Compound	Symmetry	System	Method	Surface energy γ [J m⁻²]
La5Ag4Sn	P4/mmm	(101) surface, 14.6 Å film	GGA-PBEsol	1.01